Computed values

Ta3Ru (Immm) / rev-vdW-DF2 / electronic DOS in a window of about ±0.2 eV centered on the Fermi energy 0.554 states/eV per atom / mean magnitude of the group velocity on the Fermi surface 5.055 10⁵ m/s / relative energy E_rel (reference: P4/mmm structure) 26.37 meV per atom
NiCu2Sn (Amm2) / r2SCAN / electronic DOS in a window of about ±0.2 eV centered on the Fermi energy 0.417 states/eV per atom
ordered Ti0.25Hf0.75B (Pmm2) / LDA / electronic DOS in a window of about ±0.2 eV centered on the Fermi energy 0.611 states/eV per atom
Pt3Sn (P63/mmc), on the lattice of Ni3Sn / WC (remark: doubtful) / electronic DOS in a window of about ±0.2 eV centered on the Fermi energy 0.404 states/eV per atom
B2 NiMn (Pm-3m), +1.6% uniaxial strain along [110], other dimensions held / r2SCAN-L / electronic DOS in a window of about ±0.2 eV centered on the Fermi energy 0.708 states/eV per atom / mean magnitude of the group velocity on the Fermi surface 3.376 10⁵ m/s / spin polarisation in the vicinity of the Fermi level -54.90 % / maximum local spin moment 3.720 μ_B / energy difference ΔE with respect to the unstrained lattice 1.465 meV per atom / uniaxial stress (+ tensile, − compressive) 3.904 GPa
Ag3Pt4Zn (I4/mmm) / optPBE-vdW / electronic DOS in a window of about ±0.2 eV centered on the Fermi energy 0.491 states/eV per atom
Si2CGe (Pmn21), -1.2% uniaxial strain along [010] / BEEF-vdW / electronic DOS in a window of about ±0.2 eV centered on the Fermi energy 0.177 states/eV per atom
Hf2GaN (R3m) / HSE06 / electronic DOS in a window of about ±0.2 eV centered on the Fermi energy 0.291 states/eV per atom / mean magnitude of the group velocity on the Fermi surface 6.008 10⁵ m/s
V3S2 (I4/mmm) / HSE12s / electronic DOS in a window of about ±0.2 eV centered on the Fermi energy 0.628 states/eV per atom
TiPtAl (P63/mmc), -1.2% uniaxial strain along [11-20] / r2SCAN / electronic DOS in a window of about ±0.2 eV centered on the Fermi energy 0.627 states/eV per atom / energy difference ΔE with respect to the unstrained lattice 1.478 meV per atom / uniaxial stress (+ tensile, − compressive) -2.749 GPa
Cu2ZnSnSeTe3 (Cm), +3% biaxial strain in the (001) plane, other dimensions held / r2SCAN+SOC / electronic DOS in a window of about ±0.2 eV centered on the Fermi energy 0.064 states/eV per atom
SrPtCu (P-6m2) / vdW-DF-C09 / electronic DOS in a window of about ±0.2 eV centered on the Fermi energy 0.358 states/eV per atom / mean magnitude of the group velocity on the Fermi surface 7.056 10⁵ m/s
MoAu (P21/m) / optB88-vdW (remark: doubtful) / electronic DOS in a window of about ±0.2 eV centered on the Fermi energy 0.540 states/eV per atom
Pt2NiGa (P4/mmm), +6.75% shear strain between [001] and [100] / HSE12s (remark: doubtful: the cells may be in different spin or electronic states, so their differences needn't come from the stated change) / electronic DOS in a window of about ±0.2 eV centered on the Fermi energy 0.219 states/eV per atom / spin polarisation in the vicinity of the Fermi level -27.03 % / maximum local spin moment 1.595 μ_B / energy difference ΔE with respect to the unstrained lattice -8.933 meV per atom
Ti3Ir2Si3 (P-62m) / HSE06 / electronic DOS in a window of about ±0.2 eV centered on the Fermi energy 0.534 states/eV per atom
Pd2Au (Immm) / r2SCAN+SOC / electronic DOS in a window of about ±0.2 eV centered on the Fermi energy 1.260 states/eV per atom / mean magnitude of the group velocity on the Fermi surface 2.946 10⁵ m/s / relative energy E_rel (reference: I4/mmm structure) -9.19 meV per atom
Pt7Ga (Fm-3m), on the lattice of Rh7Ga / PBEsol+SOC (remark: doubtful) / electronic DOS in a window of about ±0.2 eV centered on the Fermi energy 0.967 states/eV per atom
Ti2WPd (P4/mmm) / LDA / electronic DOS in a window of about ±0.2 eV centered on the Fermi energy 0.681 states/eV per atom / mean magnitude of the group velocity on the Fermi surface 3.624 10⁵ m/s
Hg2Ag3 (C2/m) / BEEF-vdW / electronic DOS in a window of about ±0.2 eV centered on the Fermi energy 0.267 states/eV per atom
Mo, +3% uniaxial strain along [001] / HSE06 / electronic DOS in a window of about ±0.2 eV centered on the Fermi energy 0.452 states/eV per atom / mean magnitude of the group velocity on the Fermi surface 9.491 10⁵ m/s
Ta3TiC2 (Pm) / SCAN / electronic DOS in a window of about ±0.2 eV centered on the Fermi energy 0.586 states/eV per atom
TaRhCo (P63/mmc) / LDA / electronic DOS in a window of about ±0.2 eV centered on the Fermi energy 0.932 states/eV per atom
SrZn2 (I41/amd) / r2SCAN / electronic DOS in a window of about ±0.2 eV centered on the Fermi energy 0.707 states/eV per atom / directionally averaged bare plasma frequency 4.737 eV / in-plane Drude plasma frequency 4.929 eV / Drude plasma energy ħω_p along the c axis 4.326 eV / ⟨ρλ⟩ (orientational average) 13.13 10⁻¹⁶ Ω m² / ab-plane ρ × λ 12.18 10⁻¹⁶ Ω m²
NbS2 (R-3m) / optB88-vdW / electronic DOS in a window of about ±0.2 eV centered on the Fermi energy 0.644 states/eV per atom / mean magnitude of the group velocity on the Fermi surface 4.112 10⁵ m/s